First-principles data

In4GaAs4Sb (Cm), neutral As vacancy (site 2 of 4), 30-atom cell, from the pure elements | DFT (PBEsol) (remark: doubtful) | formation enthalpy: 2.31 eV
Sc4GaC2Bi (P-6m2), (11-20) surface, 6.7 Å film | DFT (PBEsol) | surface energy σ: 1.39 J m-2
tetragonal Al2GeSe (I-42d) | DFT (r2SCAN) | enthalpy of formation: -0.44 eV per atom
rhombohedral Ga2PbBr6 (R3) | optPBE-vdW | enthalpy of formation: -1.09 eV per atom
delafossite AgInO2, Nb_Ag, 1-in-7 replacement | mTASK (remark: doubtful: the moment doesn't fit the electron count, so bands are partly filled on this k-mesh) | cell spin magnetic moment: 2.889 μ_B | largest local spin magnetic moment μ_spin: 1.761 μ_B
orthorhombic AgCuIn4 (Fmmm), Zn_Cu, 1-in-4 replacement | hybrid DFT (HSE06) (remark: doubtful: the average over energy may be far from the value at the Fermi level itself, and can even change the other way) | density of electronic states g(E) within roughly 0.4 eV on either side of the Fermi level: 0.298 states/eV per atom
monoclinic Cd3Zn2S2Se3 (Cm), I_Se (next to 1 Cd and 3 Zn), 1-in-9 replacement | MACE-MPA-0+D3(BJ) (machine-learned potential) | energy of substitution: 0.43 eV
KInBr3 (P-3), substitutional Rb impurity at the K site (9-fold site), 1 out of 8 | PET-OMat-S+D3(BJ) (machine-learned potential) | energy of substitution: -0.07 eV
tetragonal MoPt2Cu (P4/mmm) | PET-OMat-S (machine-learned potential) | cell volume per atom: 14.6 Å³ per atom
Ir4Co5 (I4/mmm) | DFT (PBEsol) | cell volume per atom: 12.0 Å³ per atom
monoclinic Li2PbGeS3Se (Cm), (010) face, 9.2 Å thin film | hybrid DFT (HSE06) | theoretical bandgap: 2.87 eV
Ti3Pd5 (P4/mmm), Hf substituting for Pd (next to 9 Pd and 5 Ti), 1 in 20 | hybrid DFT (HSE06) | energy of substitution: 2.14 eV
orthorhombic ZrSnTe4 (Imma), (110) face, 14.0 Å thin film | HSEsol | theoretical bandgap: 0.00 eV
cubic Sc2PtPd (Fm-3m) | DFT (r2SCAN) | density of electronic states g(E) within roughly 0.4 eV on either side of the Fermi level: 0.604 states/eV per atom
monoclinic Sn3Ge3Si2 (Pm), Sb_Sn (next to 3 Ge and 1 Sn), 1-in-12 replacement | DFT (PBEsol) (remark: doubtful) | density of electronic states g(E) within roughly 0.4 eV on either side of the Fermi level: 0.159 states/eV per atom
tetragonal LaCu4AsP2 (P4/nmm), Cu_La[0], 32 atoms per supercell | DFT (r2SCAN) | mean outward relaxation of the nearest neighbours around the defect: -0.048 Å | largest atomic shift in the host crystal: 0.598 Å